Crystal & Space group & System & Theory & Surface energy [J m-2] \\
\hline
HfGeO4 & I41/a & (001) surface, 10.6 Å film & DFT (PBE) & 0.89 \\